Simulation summary

Q: What does PBE+D4 give for rock salt AgF?
A: The average electron speed at the Fermi level is 2.036 10⁵ m/s.

Task: estimate the SCAN result for rhombohedral Sb (space group R-3m) (-2% (0001) biaxial strain).
Answer: average electron speed at the Fermi level 6.507 10⁵ m/s, strain-induced change in total energy 7.939 meV per atom and avg. in-plane stress (+ = tension) -1.883 GPa